First-principles data

Task: estimate the LAK ΔSCF on r2SCAN geometries result for a Ga atom (neighbours O at 1.87, 1.90, 1.98, 2.00 and 2.09 Å; nearest metal In at 3.08 Å; 2.7 Å from the defect) at interstitial H (charge +1; as a hydroxyl; nearest metals Ga at 2.3 Å, In at 2.4 Å, In at 2.6 Å, Ga at 2.7 Å and In at 2.9 Å) in amorphous In-Ga oxide (In:Ga = 1:2) (remark: not checked against measurements; a learned potential made the glass; without the cell's charged background, about 0.2 eV higher per unit of positive charge).
Answer: core-level Ga 2p binding-energy shift (relative to its element's mean in the defect-free film) 0.01 eV